| crystal | system | theory | remark | result |
|---|---|---|---|---|
| clean Si(001)-2×1, with one C atom just under the site | reaction PH3(g) → PH2* + H* (dissociative adsorption) at the two atoms of one dimer (bare Si and bare Si), 2.36 nm² cell | rev-vdW-DF2//r²SCAN+rVV10 | r2SCAN+rVV10 missed its lab check on barriers; the adsorbed state is at another site | activation barrier (from the adsorbed state) 0.69 eV |
| two-atom system of uncharged Mg and Ba in free space | lowest electronic state found, relative to the separate atoms | scalar-relativistic MP2 | not checked against measurements | interaction energy (0.6 Å apart) 743.7 eV; interaction energy (0.7 Å apart) 456.1 eV; interaction energy (0.8 Å apart) 284.5 eV; interaction energy (0.9 Å apart) 185.3 eV; interaction energy (1 Å apart) 127.0 eV; interaction energy (1.1 Å apart) 90.84 eV |
| InCl3 adsorbed on hydroxylated α-Al2O3(0001), with 15.3 bridging OH per nm² | coverage 0.73 per nm², intact | RPBE-D3//r²SCAN+rVV10 | not checked against measurements; counts from the monomer, though the vapour can be largely dimers | adsorption energy (negative if bound) -2.03 eV |
| OH-terminated amorphous SiO$_2$ (4.1 OH nm⁻²) | reaction O-H* + HfCp2Me2 → O-Hf(C5H5)2Me* + CH4 (HfCp2Me2 = bis(cyclopentadienyl)dimethylhafnium) at a full inhibitor layer of (dimethylamino)trimethylsilane (bound by SiMe3(NMe2) + H* → SiC3H9* + C2H7N; 2.8 per nm²), 1.45 nm² cell, gas at 10 Pa | transition-state theory on optB88-vdW//r²SCAN+rVV10 | not checked against measurements; an upper limit; from a constrained structure, not a true saddle; one patch of a glass that a learned potential made; the slab has a lower form; the true top may be higher; with estimated vibrations | Arrhenius activation energy of the reaction from the adsorbed state (250 °C) 2.49 eV; log10 of the rate constant of the reaction from the adsorbed state in s⁻¹ (250 °C) -12.0; log10 of the reaction probability per collision (250 °C) -23.2 |